Simulation summary

In31TiN32 (Pm-3m) | r2SCANh | formation energy: 0.04 eV/atom
La2PI2 (P-3m1) | vdW-DF3-opt2 | net magnetic moment: 0.00 μB/atom
Fe3Rh4Si (I4/mmm) | r²SCAN | elongation of the equilibrium shape: 1 | flatness of the equilibrium shape: 1.047 | mean surface energy of the equilibrium shape: 2.03 J/m² | formation energy of a 5 nm particle: -0.194 eV per atom | sphericity of the equilibrium shape: 0.94
WCr2 (I4/mmm), (112) facet, ISPIN = 1 | r²SCAN | surface energy: 3.70 J/m2
RbAg4In8 (I4/mmm) | r²SCAN | volume: 23.6 Å³/atom
Mg5HgO6 (C2/m) | r²SCAN | density: 5.66 g/cm³ | energy above competing phases: 123 meV/atom | cohesive energy: 4.60 eV/atom
litharge (lead(II) oxide) | HSE06+D3 | calculated band gap: 1.76 eV; vs experimental value: band gap 1.9 eV (tetragonal, indirect)
CaHf(PO4)2 (C2/m) | r²SCAN | calculated least direct gap: 4.97 eV
CaNiTeO6 (P312) | r2SCAN+U | electronic permittivity: 4.91 | lowest optical vibration at Γ: 186 cm⁻¹ | highest vibration at Γ, with the longitudinal shift: 724 cm⁻¹
SiO2 (C2/m), (20-1) surface | r2SCAN+rVV10 (remark: perhaps lowered by a distortion) | surface energy: 1.07 J/m2; vs experimental value: SiO2 (amorphous): mean surface energy 0.26 J/m² (296 K, total surface energy (enthalpy), heat of solution)
CaLa2Te4 (I-42d) | r2SCAN+rVV10 | shear modulus: 26 GPa | Young's modulus: 66 GPa
Mg8ZnN6 (C222) | HSE06 | calculated band gap: 2.12 eV